Simulation summary

Q: What does rev-vdW-DF2 on r²SCAN+rVV10 geometries give for one In atom on free-standing monolayer 1H-WSe2 with two neighbouring Se vacancies in the upper face (remark: the same calculation in r2SCAN+rVV10 missed its lab check)?
A: The energy of the lowest-energy site referenced to the adatom on the pristine sheet is -1.24 eV.

Task: estimate the r²SCAN+rVV10 result for one Mn atom on free-standing monolayer h-BN with a single B vacancy, at 6% biaxial tension (remark: this method missed its lab check).
Answer: energy of the lowest-energy site referenced to the adatom on the pristine sheet -8.43 eV and energy at the through-sheet saddle point with respect to an adatom on the defect-free sheet -8.42 eV

Task: estimate the rev-vdW-DF2 on r²SCAN+rVV10 geometries result for one S atom on substrate-free graphene with a hexagonal six-vacancy cluster and O_C substitutions at its 6 rim sites (remark: barely checked against measurements).
Answer: deepest-site energy referenced to an adatom on the defect-free sheet -1.12 eV